{"formula": "gas-phase protolysis Sc(N(CH3)2)3 + HCl → Sc(N(CH3)2)2Cl + HN(CH3)2", "xc": "ωB97X-D3(BJ)", "R_Sc–N (reacting bond in reactant 1) [angstrom]": 2.00, "Mayer bond order of the reacting Sc-N bond in the first reactant": 0.88, "Hirshfeld atomic charge on scandium in reactant 1 [e]": 0.68, "H–Cl interatomic distance for the bond undergoing reaction in the second reactant [angstrom]": 1.28, "MBO of the reacting H–Cl bond in reactant 2": 0.99}
{"formula": "gas-phase ligand exchange Sc(N(CH3)2)3 + AlH3 → ScH(N(CH3)2)2 + AlH2(N(CH3)2)", "xc": "ωB97X-D3(BJ)", "R_Sc–N (reacting bond in reactant 1) [angstrom]": 2.00, "Mayer bond order of the reacting Sc-N bond in the first reactant": 0.88, "Hirshfeld atomic charge on scandium in reactant 1 [e]": 0.68, "Al–H interatomic distance for the bond undergoing reaction in the second reactant [angstrom]": 1.59, "MBO of the reacting Al–H bond in reactant 2": 0.95, "Hirshfeld charge of the aluminum atom in the second reactant [e]": 0.49}
{"formula": "the intermediate in the aqueous cleavage of the Sc-N bond of Sc(OH)2(H2O)-NHSc(OH)2(H2O) (a cluster model of ScN) by HF with H3O⁺", "case": "3 further explicit waters, etchant at 1 mol/L, its parts already together, a path on which the metal first binds the new group; at this point: with the bond whole and a new group other than water on the metal", "xc": "B3LYP-D4/C-PCM", "d(Sc–N) for the bond to the leaving group [angstrom]": 2.165, "interatomic distance between Sc and F in the new bond [angstrom]": 1.919, "new bond–leaving group bond angle [degrees]": 101}